Calculated properties

When Y4Pt4GaSn5 [P1] is calculated with r²SCAN, the mean Sn–neighbor distance (6 nearest neighbors) is 2.899 angstrom.

When O8 Si1 Sn3 [P2/m] is calculated with r²SCAN, the mean Sn–neighbor distance (6 nearest neighbors) is 2.047 angstrom.

We ran r²SCAN+rVV10 on SnPbCd2Br4I4 [P-1] and found that its mean Sn–neighbor distance (6 nearest neighbors) is 3.058 angstrom.

When S6 Se2 Sn1 W1 Zr2 [Cm] is calculated with r²SCAN+rVV10, the mean Sn–neighbor distance (6 nearest neighbors) is 2.627 angstrom and the mean W–neighbor distance (6 nearest neighbors) is 2.452 angstrom.